Calculated properties

Q: What does MS-PBEl give for SnTe3 [#123]?
A: The volume is 31.7 Å³/atom.